First-principles data

| compound | symmetry | theory | shortest In–neighbor distance in the first coordination shell [Å] | longest In–X distance (X = first-shell neighbor) [Å] |
|---|---|---|---|---|
| InCu2ScO4 | P2/m, monoclinic | GGA-PBE | 2.197 | 2.231 |
| In2ScYN4 | Pm, monoclinic | r²SCAN | 2.295 | 2.396 |
| Ga2InN3 | Cm, monoclinic | GGA-PBEsol | 2.117 | 2.159 |
| thortveitite-type indium germanate | C2/m, monoclinic | GGA-PBEsol | 2.124 | 2.213 |